According to DFT (LDA), Ni substituting for Pd in PdCu7 (Fm-3m) (1 in 4) (remark: doubtful: it includes the strain energy of another functional's geometry) has a ΔE_sub of 0.28 eV.
According to DFT (PBEsol), In substituting for Si (next to 4 Ge) in Sn3Ge8Si3 (P1) (1 in 6) has a ΔE_sub of 0.20 eV.
At the hybrid DFT (HSE06) level, P substituting for N in LaRh2Si2N (I4/mmm) (1 in 5) (remark: doubtful: it includes the strain energy of another functional's geometry) shows a ΔE_sub of 1.99 eV.
At the DFT (r2SCAN) level, aluminum-site lead (Pb_{Al}) in MgAu4Zn2Al (R-3m, no. 166) (sublattice concentration 1/4) shows a ΔE_sub of 1.62 eV.
According to DFT (PBEsol), cadmium-site zirconium (Zr_{Cd}) in wurtz-stannite Cu2CdSiS4 (sublattice concentration 1/4) has a ΔE_sub of 0.12 eV.
At the PET-MAD-S 1.6 (machine-learned potential) level, germanium-site arsenic (As_{Ge}) in Mg2Cu3Ge (R-3m, no. 166) (sublattice concentration 1/4) shows a ΔE_sub of 0.13 eV.
According to r2SCAN+D3(BJ)-ATM, tellurium-site antimony (Sb_{Te}) in AgCuGa2Se2Te2 (C2, no. 5) (sublattice concentration 1/10) has a ΔE_sub of 1.12 eV.
At the DFT (r2SCAN) level, tellurium-site bismuth (Bi_{Te}) (site 1 of 2) in ordered BeSe0.25Te0.75 (P-4m2, no. 115) (sublattice concentration 1/24) (remark: doubtful) shows a ΔE_sub of 2.65 eV.
According to rev-vdW-DF2, selenium-site antimony (Sb_{Se}) (site 1 of 2) in Cd2HgSeTe2 (P3m1, no. 156) (sublattice concentration 1/6) (remark: doubtful: it includes the strain energy of another functional's geometry) has a ΔE_sub of 1.85 eV.
At the DFT (r2SCAN) level, tellurium-site antimony (Sb_{Te}) (5-fold site) in CsRbTe3 (Cc, no. 9) (sublattice concentration 1/18) (remark: doubtful: it includes the strain energy of another functional's geometry) shows a ΔE_sub of 0.43 eV.
At the DFT (PBEsol) level, silicon-site magnesium (Mg_{Si}) (9-fold site) in Nb5Si3 (Fmmm, no. 69) (sublattice concentration 1/12) shows a ΔE_sub of 3.51 eV.
At the PET-OMat-S+D3(BJ) (machine-learned potential) level, hafnium-site indium (In_{Hf}) (site 2 of 2) in ordered Hf0.8Zr0.2S2 (P-3m1, no. 164) (sublattice concentration 1/12) shows a ΔE_sub of 4.54 eV.
According to hybrid DFT (HSE06), scandium-site cadmium (Cd_{Sc}) in rock-salt ScN (Fm-3m, no. 225) (sublattice concentration 1/27) has a ΔE_sub of 7.23 eV.
At the r2SCAN+SOC level, aluminum-site lead (Pb_{Al}) in Ca3AuAl3Ge2 (P31m, no. 157) (sublattice concentration 1/9) (remark: doubtful: it includes the strain energy of another functional's geometry) shows a ΔE_sub of 0.89 eV.
At the r2SCAN+SOC level, magnesium-site calcium (Ca_{Mg}) in Mg2YPt9 (P4/mmm, no. 123) (sublattice concentration 1/4) (remark: doubtful: it includes the strain energy of another functional's geometry) shows a ΔE_sub of 0.08 eV.
According to r2SCAN+rVV10, cobalt-site rhodium (Rh_{Co}) in SrIrCoSi2 (I-4m2, no. 119) (sublattice concentration 1/5) (remark: doubtful: it includes the strain energy of another functional's geometry) has a ΔE_sub of -1.28 eV.
At the WC level, Zn substituting for Ag in PtAg2Cu3 (Pmmm) (1 in 12) (remark: doubtful: it includes the strain energy of another functional's geometry) shows a ΔE_sub of -1.04 eV.
According to DFT (PBEsol), nickel-site copper (Cu_{Ni}) (4-fold site) in CaLa2Ni4Ga2 (C2/m, no. 12) (sublattice concentration 1/12) has a ΔE_sub of 0.30 eV.
According to DFT (PBEsol), zinc-site gallium (Ga_{Zn}) in AgZn2AlS4 (I-42m, no. 121) (sublattice concentration 1/8) has a ΔE_sub of 1.39 eV.
According to DFT (r2SCAN), nickel-site copper (Cu_{Ni}) in LaNi2Al5 (Immm, no. 71) (sublattice concentration 1/8) has a ΔE_sub of 0.81 eV.
According to DFT (LDA), N substituting for O (site 1 of 3) in Mg5ZnO6 (R32) (1 in 24) (remark: doubtful: it includes the strain energy of another functional's geometry) has a ΔE_sub of 5.88 eV.
According to PET-OMat-S (machine-learned potential), Cr substituting for Si (9-fold site) in Ta5Si3 (Fmmm) (1 in 12) has a ΔE_sub of 2.55 eV.
At the MS0 level, nickel-site palladium (Pd_{Ni}) in NiSi (Pmmn, no. 59) (sublattice concentration 1/16) (remark: doubtful: it includes the strain energy of another functional's geometry) shows a ΔE_sub of 0.07 eV.
At the optB88-vdW level, zinc-site germanium (Ge_{Zn}) (site 1 of 8) in ZnS (P3m1, no. 156) (sublattice concentration 1/24) (remark: doubtful: it includes the strain energy of another functional's geometry) shows a ΔE_sub of 2.10 eV.